formula & space group & functional & remark & bulk modulus B [GPa] \\
\hline
LaLu3Te4F4 & Imm2 & GGA-PBEsol & - & 84 \\
HfRhBi & F-43m & LDA & - & 150 \\
CoMn$_3$ & #221 & r²SCAN & doubtful & 308 \\
BiNb$_2$Ta$_3$ & #65 & SevenNet-l3i5 (machine-learned potential) & doubtful: it relaxed to a cell whose proportions differ from the given one's by over 8% & 172 \\
ZnLiCsSe$_2$ & #119 & PET-OMat-S (machine-learned potential) & - & 23 \\
InPdMg$_4$ & #97 & GGA-PBEsol & - & 58 \\
Ba2Cu2O3 & C2/m & GGA-PBEsol & - & 52 \\
Ag2HgCl2Br2 & C2 & GFN1-xTB (tight binding) & doubtful: it relaxed to a cell whose proportions differ from the given one's by over 8% & 8 \\